{"compound": "Pb2TiSiO6", "space_group": "Fm-3m", "method": "mBJ", "remark": "doubtful", "mean electron effective mass [electron masses]": 2.23}